Calculated properties

- Al(C2H5)2Cl* fragmentation step giving Al(C2H5)Cl* + C2H5* on an IrAl(110) slab with an Al/Ir mixed termination: r²SCAN+rVV10//rev-vdW-DF2 (remark: this method puts whole depositions too far uphill) energy of reaction with all species adsorbed separately -0.25 eV
- clean (110) facet of W, reaction SiMe3(NEt2) → SiMe3* + NEt2* (SiMe3(NEt2) = (diethylamino)trimethylsilane), 1.13 nm² periodic slab, gas held at 10 Pa: transition-state theory on r²SCAN+rVV10 (remark: this method missed its lab check on sticking probabilities; with estimated vibrations) log10 of the net rate per site in s⁻¹ at 150 °C, for this reaction in the absence of competing ones 3.0, log10 of the net rate per site in s⁻¹ at 250 °C, for this reaction in the absence of competing ones 1.6, log10 of the net rate per site in s⁻¹ at 350 °C, for this reaction in the absence of competing ones 0.7, log10 of the net rate per site in s⁻¹ at 450 °C, for this reaction in the absence of competing ones 0.0
- C on O's site near the interface of amorphous SiO2 on amorphous InGaZnO4 (model 2), 2.0 Å deep in a-InGaZnO4, measured from interface 1: HISS (remark: one site in one model; a metastable level in HSE06; the glass itself may hold the carrier; a nearby site is lower; a lower state of another sort isn't counted; includes a wider rearrangement of the stack; an unsure charge correction; the same calculation in HSE06 missed its lab check) thermodynamic transition level ε(+3/+2) relative to the valence band maximum of amorphous InGaZnO4 3.30 eV
- clean (110) face of GaAs, neutral Zn atom on Ga's site, surface cell area 1.35 nm²: RPBE//r²SCAN+rVV10 (remark: r2SCAN+rVV10 missed its lab check) segregation energy from the sixth atomic layer to the top atomic layer, negative if favourable 0.04 eV, ΔE_seg from layer 6 to layer 2, negative when the atom prefers layer 2 0.01 eV, ΔE_seg from layer 6 to layer 3, negative when the atom prefers layer 3 0.03 eV, ΔE(6→4), negative when favorable 0.00 eV
- single Cu adatom on a single pseudomorphic layer of Ir on Rh(111): RPBE (remark: not checked against measurements; the added element's arrangement is assumed) lowest hopping diffusion barrier 0.132 eV
- amorphous SiO2 with 4.1 OH per nm², reaction OH* + Si(nBu)(OH)3 → C4H11O3Si* + H2O (Si(nBu)(OH)3 = butyltrihydroxysilane), 1.45 nm² cell, gas at 10 Pa: transition-state theory on optB88-vdW//r²SCAN+rVV10 (remark: r2SCAN+rVV10 missed its lab check on sticking probabilities; one patch of a glass that a learned potential made; the reference surface relaxed to a lower form; the slab has a lower form; with estimated vibrations) log10 kr (reverse reaction, kr in s⁻¹) at 250 °C 5.2, log10 of the reaction probability at 250 °C -5.7
- pristine (-111) facet of m-ZrO2, N atom (in C6H18N3Zr; bonded to 2 C and Zr, and to Zr of the surface; N-C 1.46 to 1.47 Å, N-Zr 2.22 Å, N-surface Zr 2.37 Å) of reacted Zr(NMe2)4 (split into C6H18N3Zr (on O and Zr) and C2H6N (on Zr)), surface coverage 0.75 nm⁻²: PBEsol ΔSCF on r²SCAN+rVV10 geometries (remark: its lab check passed, but had no case like this; other products may be lower) EB(N 1s) (adsorbate-free surface E_vac = 0, calibrated to one experimental line) 403.02 eV
- gaseous Rh(C2H4)2Cp: ωB97X-D3(BJ) net dipole moment 0.59 D